Simulation summary

Cd2ZnO2Cl2 (space group C2/m, #12) was studied in r²SCAN, where its effective mass of electrons equals 0.26 m₀. Within PBEsol, Cs2Li2ZrSe4 (space group C222, #21) (remark: without LO-TO splitting) is found to have a highest optical phonon frequency at Γ of 404 cm^-1. WSn2S6 (space group C2/m, #12) was studied in HLE17, where its D(E) averaged from about 0.2 eV below to about 0.2 eV above E_F equals 0.537 states/eV per atom. NiGe (space group P213, #198) was studied in r²SCAN, where its a equals 4.671 Å, its mass density equals 8.561 g cm⁻³, its nearest-neighbor distance averaged over all atoms equals 2.426 Å and its minimum distance from Ni to any other atom equals 2.426 Å. Within r²SCAN, Cu4ZnCdAl2Te8 (space group Amm2, #38) (under biaxial strain of -1% in the (001) plane) is found to have a theoretical band gap of 0.00 eV. Within PET-OMat-S (machine-learned potential), PbHg5S4Se2 (space group P3m1, #156) (remark: without LO-TO splitting) is found to have a highest optical phonon frequency at Γ of 243 cm^-1. MgHF (space group Ima2, #46) was studied in PBEsol, where its E − E(Pmn21 ordering) equals 0.701 meV/atom. Ag2InAlS2TeSe (space group P1, #1) was studied in PET-MAD-S 1.6 (machine-learned potential), where its atomic volume equals 25.8 Å³ per atom. Cs4RbKAs2 (space group P-62m, #189) was studied in PET-OMat-S (machine-learned potential), where its E_form equals -0.28 eV/atom. Within r²SCAN, MgHf2Ni9 (space group P4/mmm, #123) (under biaxial strain of +1.6% in the (001) plane) is found to have a magnetization M of 0.09 μ_B/atom. As measured, unstrained MnCo2Ge (Fm-3m) has a saturation moment per atom of 1.28 μB. MnCo2Ge (space group Fm-3m, #225) (under biaxial strain of +1% in the (111) plane) was studied in LDA, where its magnetization M equals 1.25 μ_B/atom. Within r²SCAN, ZrTi6Sn4 (space group R-3m, #166) (under biaxial strain of -1% in the (0001) plane) is found to have a D(E) averaged from about 0.4 eV below to about 0.4 eV above E_F of 0.970 states/eV per atom, a strain energy per atom of 3.229 meV/atom and an average in-plane normal stress (+ tensile, − compressive) of -2.594 GPa.